Computed values

We ran DFT-PBEsol on TiBi$_{4}$ (P4/mcc, tetragonal) (remark: doubtful) and found that its density of states within about 0.2 eV of the Fermi level is 0.727 states/eV per atom.

We ran DFT-HSE06 on a (10$\bar{1}$0) slab of YZn$_{2}$Ga (around 7 Å in thickness, indices relative to the ordered structure's axes, outermost Y exchanged for La) and found that its density of states within about 0.2 eV of the Fermi level is 0.381 states/eV per atom.

When a Sc$_{3}$Pd$_{2}$Ni(10$\bar{1}$0) slab (P$\bar{3}$m1, trigonal) (11.8-Å-thick slab) is calculated with r²SCAN+rVV10, the density of states within about 0.2 eV of the Fermi level is 0.673 states/eV per atom.

When an AuAg$_{5}$Zn$_{6}$(010) slab (Cmmm, orthorhombic) (6.6-Å-thick slab) is calculated with DFT-r2SCAN (remark: doubtful), the density of states within about 0.2 eV of the Fermi level is 0.342 states/eV per atom.

When TiTa$_{6}$Nb$_{2}$ (P$\bar{3}$m1, trigonal) is calculated with DFT-r2SCAN, the density of states within about 0.2 eV of the Fermi level is 1.355 states/eV per atom.

When a Pd$_{3}$AuSn$_{6}$(11$\bar{2}$0) slab (R$\bar{3}$m, rhombohedral) (8.8-Å-thick slab) is calculated with DFT-PBEsol (remark: doubtful), the density of states within about 0.2 eV of the Fermi level is 0.449 states/eV per atom.

When a MoNi$_{8}$(100) slab (I4/mmm, tetragonal) (3.7-Å-thick slab) is calculated with PBEsol+SOC, the density of states within about 0.2 eV of the Fermi level is 1.609 states/eV per atom, the largest spin moment on one atom is 0.639 μB and the largest orbital moment on one atom, in size is 0.069 μB.

When a Ca$_{2}$MgNi$_{2}$(100) slab (Immm, orthorhombic) (12.4-Å-thick slab) is calculated with DFT-PBEsol, the density of states within about 0.2 eV of the Fermi level is 0.507 states/eV per atom.

We ran r²SCAN+rVV10 on a LaPt$_{2}$Ge(001) slab (Cmcm, orthorhombic) (12.5-Å-thick slab) and found that its density of states within about 0.2 eV of the Fermi level is 0.448 states/eV per atom.

When a (100) slab of LaPtRhGe$_{2}$ (ca. 8 Å thick, in the ordered crystal's own setting) is calculated with DFT-PBEsol, the density of states within about 0.2 eV of the Fermi level is 0.650 states/eV per atom.

We ran HISS on a two-dimensional crystal of TaMoS$_{3}$Se (Cm, monoclinic) (3 ML) and found that its density of states within about 0.2 eV of the Fermi level is 0.302 states/eV per atom.

We ran r²SCAN+SOC on a Zr$_{2}$Ir$_{6}$B(111) slab (Fm$\bar{3}$m, cubic) (18.6-Å-thick slab) and found that its density of states within about 0.2 eV of the Fermi level is 0.391 states/eV per atom.

We ran GAM on a WMo$_{2}$Ru$_{3}$(11$\bar{2}$0) slab (P$\bar{6}$m2, hexagonal) (4.1-Å-thick slab) and found that its density of states within about 0.2 eV of the Fermi level is 1.361 states/eV per atom.

When a HfRuNiSi$_{2}$(100) slab (I$\bar{4}$m2, tetragonal) (5.7-Å-thick slab) is calculated with DFT-PBEsol, the density of states within about 0.2 eV of the Fermi level is 0.772 states/eV per atom.

When a (110) slab of Fe$_{4}$Ge (approximately 9 Å thick, with Os on the outermost Fe sites) is calculated with DFT-HSE06, the density of states within about 0.2 eV of the Fermi level is 0.352 states/eV per atom, the spin polarisation near the Fermi level is -5.23 % and the largest spin moment on one atom is 3.208 μB.

We ran DFT-HSE06 on a (001) slab of YFe$_{4}$Sn$_{6}$ (around 9 Å in thickness, indices relative to the ordered structure's axes, outermost Sn exchanged for Si) and found that its density of states within about 0.2 eV of the Fermi level is 0.280 states/eV per atom, its spin polarisation near the Fermi level is 14.82 % and its largest spin moment on one atom is 2.783 μB.

When a TiCoP(010) slab (Pnma, orthorhombic) (5.3-Å-thick slab) is calculated with DFT-PBEsol, the density of states within about 0.2 eV of the Fermi level is 0.971 states/eV per atom.

When the (110) surface of La2AgCu (Pmc21) (7.3 Å film) is calculated with DFT-PBEsol, the density of states within about 0.2 eV of the Fermi level is 1.100 states/eV per atom.

We ran DFT-r2SCAN on a Ti$_{5}$CuAl$_{4}$(101) slab (P4/mmm, tetragonal) (11.1-Å-thick slab) and found that its density of states within about 0.2 eV of the Fermi level is 0.910 states/eV per atom.

We ran DFT (LDA) on a Sc$_{4}$Rh$_{2}$Ga(0001) slab (R$\bar{3}$m, rhombohedral) (14.5-Å-thick slab) and found that its density of states within about 0.2 eV of the Fermi level is 0.675 states/eV per atom.

We ran r²SCAN+SOC on ZrPd$_{2}$Cu (Pmmn, orthorhombic) and found that its density of states within about 0.2 eV of the Fermi level is 0.387 states/eV per atom.

When the (110) surface of YSc2Cu (Cmcm) (8.5 Å film) is calculated with r²SCAN+rVV10, the density of states within about 0.2 eV of the Fermi level is 1.263 states/eV per atom.

When a LaYCo$_{2}$(010) slab (Amm2, orthorhombic) (8.0-Å-thick slab) is calculated with optB86b-vdW, the density of states within about 0.2 eV of the Fermi level is 1.009 states/eV per atom.

When the (10-10) surface of Mg2HfPt3 (P-3m1) (3.9 Å film) is calculated with r²SCAN+D3(BJ)-ATM (remark: doubtful), the density of states within about 0.2 eV of the Fermi level is 0.231 states/eV per atom.